First-principles data

At the TASK level, Ga vacancy near the interface of coherently strained Al0.5Ga0.5N on GaN(0001) (6.2 Å into the GaN from interface 1 (Ga-face (0001) GaN against Al0.5Ga0.5N), site bonded to 4 N) (remark: one site in one model; a metastable level in HSE06; a broken-symmetry spin state; the same calculation in HSE06 missed its lab check) shows a +1/0 CTL relative to the GaN VBM of 0.06 eV.

According to TASK, interstitial H near the interface of SiO2 on the polar faces of GaN (1.8 Å inside the amorphous SiO2 from interface 1, where it meets the Ga face (0001) of GaN, charge +1 geometry bonded to 1 O, charge -1 geometry bonded to 1 Si) (remark: one site in one model; a metastable level in HSE06; includes a wider rearrangement of the stack; the H stays a proton, with its electrons on the stack's own atoms; its depth differs with its charge; the same calculation in HSE06 missed its lab check) has a +1/0 CTL relative to the GaN VBM of 2.91 eV.

At the hybrid DFT (HSE06) level, an O interstitial near the HfO2/GaN(0001) interface (3.3 Å into the GaN from interface 1, the Ga face, (0001), of GaN against HfO2, bonded to 4 Ga at charge +2, bonded to 2 Ga + 1 N at charge 0) (remark: one site in one model; includes a wider rearrangement of the stack; the defect moves or rebonds away from this site; this method missed its lab check) shows a +2/+1 CTL relative to the GaN VBM of 1.41 eV, a trap level (+2/+1) below EC of GaN of 1.80 eV, a (+2/+1) charge transition level above the a-HfO2 VBM of 2.49 eV, a (+2/+1) charge transition level below the CBM of amorphous HfO2 of 3.06 eV, a +1/0 CTL relative to the GaN VBM of 1.46 eV and a trap level (+1/0) below EC of GaN of 1.75 eV.

According to hybrid DFT (HSE06), interstitial H near the interface of Si3N4 on the polar faces of GaN (interface 1: Ga-face GaN(0001)/Si3N4, 2.3 Å into GaN, coordination: 1 N (q = +1), 2 Ga (q = -1)) (remark: one site in one model; a metastable level; this method missed its lab check) has a 0/-1 CTL relative to the GaN VBM of 1.88 eV, a trap level (0/-1) below EC of GaN of 1.33 eV, a (0/-1) charge transition level above the a-Si3N4 VBM of 1.34 eV and a (0/-1) charge transition level below the CBM of amorphous Si3N4 of 3.10 eV.